We ran r2SCAN meta-GGA on cubic Zr6PdSb (Pm-3, No. 200) (same cell size and shape as Ti6PdSb) and found that its resistivity at 300 K is 31.7 μΩ cm.

We ran DFT (PBEsol) on hexagonal Ta2NiAl3 (P6_3/mmc, No. 194) (at 20 GPa) and found that its resistivity at 300 K is 11.8 μΩ cm.

We ran r2SCAN meta-GGA on orthorhombic LaIrRh (Imma, No. 74) and found that its resistivity at 300 K is 39.1 μΩ cm.

We ran DFT (PBEsol) on trigonal BaGe2Si2 (P-3m1, No. 164) and found that its resistivity at 300 K is 19.4 μΩ cm.

We ran DFT (PBEsol) on tetragonal WTaPd4 (P4/mmm, No. 123) and found that its resistivity at 300 K is 11.8 μΩ cm.

When tetragonal Sc2PdCu (P4/mmm, No. 123) (same cell size and shape as Sc2PdAg) is calculated with DFT (PBEsol), the resistivity at 300 K is 25.6 μΩ cm.

We ran r2SCAN meta-GGA on rhombohedral LaPdGaSn (R3m, No. 160) and found that its resistivity at 300 K is 28.8 μΩ cm.

When Ti3CN2 (P-3m1) is calculated with r2SCAN meta-GGA, the resistivity at 300 K is 17.2 μΩ cm.

Measurements on unstrained In (face-centered tetragonal, I4/mmm) find a resistivity of 8.4 μΩ cm (273 K). When tetragonal indium metal (I4/mmm, No. 139) (+3% biaxial (100) strain at constant perpendicular cell length) is calculated with DFT (PBEsol), the resistivity at 300 K is 11.1 μΩ cm.

When tetragonal TiCd2Sn (P4/mmm, No. 123) (same cell size and shape as TiAu2Sn) is calculated with r2SCAN meta-GGA, the resistivity at 300 K is 8.7 μΩ cm.

We ran DFT (PBEsol) on tetragonal SrHfIr2Al (I-4m2, No. 119) and found that its resistivity at 300 K is 23.4 μΩ cm.

When tetragonal SrPtGa3 (I4mm, No. 107) is calculated with r2SCAN meta-GGA, the resistivity at 300 K is 18.4 μΩ cm.

When orthorhombic Ta2CN (Cmc2_1, No. 36) is calculated with r2SCAN meta-GGA, the resistivity at 300 K is 26.5 μΩ cm.

We ran DFT (PBEsol) on hexagonal Zr3C2As (P6_3/mmc, No. 194) and found that its resistivity at 300 K is 39.7 μΩ cm.

When tetragonal MgZr2Au3 (P4/mmm, No. 123) is calculated with DFT (PBEsol), the resistivity at 300 K is 19.8 μΩ cm.

When trigonal VMoSi2C4 (P3m1, No. 156) is calculated with DFT (PBEsol) (remark: doubtful), the resistivity at 300 K is 268.2 μΩ cm.